AlY$_3$N$_4$ in Cm, monoclinic was studied in optB88-vdW, where its m$_e$* equals 0.31 m_e.
Within DFT-PBEsol, SnZr$_2$Pb$_3$O$_9$ in P4mm, tetragonal is found to have a m$_e$* of 0.34 m_e.
Cr4GeS8 in F-43m was studied in DFT (r2SCAN) (remark: doubtful: the run may have ended in a false, metastable or unconverged electronic or spin state), where its m$_e$* equals 0.38 m_e.
Within GLLB-SC, SnBaCl$_4$ in R$\bar{3}$m, rhombohedral (remark: doubtful) is found to have a m$_e$* of 0.92 m_e.